Computed values

compound; case; method; remark; result
hydroxylated α-Al2O3(0001) surface with 15.3 bridging OH groups per nm²; "O atom (bonded to C and Al; accepting 2 H bonds from O) of intact adsorbed AlMe2(OiPr), adsorption density 0.73 nm⁻²"; HSE06 ΔSCF on r²SCAN+rVV10 geometries; its lab check passed, but had no case like this; "O 1s binding energy (referenced to the vacuum level of the adsorbate-free surface, calibrated to one measured line) 535.17 eV; O 1s BE shift from the substrate signal 1.02 eV"
α-cristobalite SiO2(101) with 4.9 single silanols per nm²; "surface O atom (bonded to Si, and to Zn of the adsorbate; 0.3 Å below the adsorbate-free surface's top heavy atom) beside the adsorbed product of the step Zn-O-H* + HfCl4 → Zn-O-HfCl3* + HCl (earlier: ZnMe2 binds at O-H and loses Me as CH4, then H2O replaces the grafted group's Me with OH, releasing CH4), coverage 0.61 per nm²"; PBEsol ΔSCF on r²SCAN+rVV10 geometries; "its lab check passed, but had no case like this; the product may have lower forms"; "O 1s binding energy (referenced to the vacuum level of the adsorbate-free surface, calibrated to one measured line) 536.54 eV; O 1s BE shift from the substrate signal -1.40 eV"
TiN(111) with a mixed O/OH termination (O:OH = 2:1) filling all sites of the next N layer; "surface O atom (bonded to 3 Ti, and to Hf of the adsorbate; level with the adsorbate-free surface's top heavy atom; one of 3 alike) beside the adsorbed product of the step O-H* + HfCl4 → O-HfCl3* + HCl, adsorption density 1.08 nm⁻²"; RPBE ΔSCF on r²SCAN+rVV10 geometries; "its lab check passed, but had no case like this; an idealized termination; the product may have lower forms"; binding energy of the O 1s photoemission line (zero at the Fermi level, calibrated using one measured line) 530.57 eV
hydroxylated (001) surface of monoclinic HfO2 with 7.6 bridging OH groups per nm²; "surface O atom (bonded to 2 Hf, and to Hf of the adsorbate; 0.2 Å below the adsorbate-free surface's top heavy atom) beside the adsorbed product of the step O-Hf(NEtMe)3* + H2O → O-Hf(NEtMe)2(OH)* + HNEtMe (earlier: Hf(NEtMe)4 binds at O-H and loses NEtMe as HNEtMe), adsorption density 0.95 nm⁻²"; HSE06 ΔSCF on r²SCAN+rVV10 geometries; "its lab check passed, but had no case like this; the product may have lower forms"; "O 1s binding energy (referenced to the vacuum level of the adsorbate-free surface, calibrated to one measured line) 535.28 eV; O 1s BE shift from the substrate signal -0.04 eV"
bare Si(100), with buckled dimers (p(2×2)); "O atom (bonded to C; 4.1 Å above the adsorbate-free surface's top heavy atom) of intact adsorbed Mo(CO)6, coverage 0.85 per nm²"; HSE06 ΔSCF on r²SCAN+rVV10 geometries; "its lab check passed, but had no case like this; at best metastable, as a reacted form is lower; less sure, as electrons probably drifted into a level that the hole pulls down"; O 1s binding energy (referenced to the vacuum level of the adsorbate-free surface, calibrated to one measured line) 539.01 eV
hydroxylated (-111) surface of monoclinic ZrO2 with 4.5 bridging OH groups per nm²; "surface O atom (bonded to 3 Zr; 1.2 Å below the surface's top heavy atom; one of 9 alike)"; HSE06 ΔSCF on r²SCAN+rVV10 geometries; its lab check passed, but had no case like this; "O 1s BE (vs. E_vac, one-point calibration to experiment) 534.06 eV; O 1s BE shift from the substrate signal -0.58 eV"
amorphous InGaZnO4 bearing 6.9 OH groups per square nanometer; "surface O atom (bonded to Ga, and to Mo of the adsorbate; level with the adsorbate-free surface's top heavy atom) beside the adsorbed product of the step O-H* + MoO2Cl2 → O-MoO2Cl* + HCl, adsorption density 0.86 nm⁻²"; PBEsol ΔSCF on r²SCAN+rVV10 geometries; "its lab check passed, but had no case like this; one small patch, and a learned potential made the glass; the surface is metastable, as it has a lower form; the product may have lower forms"; "O 1s binding energy (referenced to the vacuum level of the adsorbate-free surface, calibrated to one measured line) 536.27 eV; O 1s BE shift from the substrate signal 1.62 eV"
orthorhombic Hf0.5Zr0.5O2 between W(001) electrodes with 6.0 more O per nm²; "O atom (bonded to 2 Zr at 2.10 to 2.33 Å and 2 Hf at 2.15 to 2.20 Å; 4.1 Å into the orthorhombic Hf0.5Zr0.5O2 from the electrode's outer plane that the polarization points towards) in a stack"; PBEsol ΔSCF on r²SCAN geometries; "atoms' shifts narrowly missed their lab check; one small model of the interface; the stack has a lower, rebuilt form; the oxide's binding energies are probably too high"; oxygen 1s photoelectron binding energy E_b below the Fermi level, calibrated to one experimental reference line 531.14 eV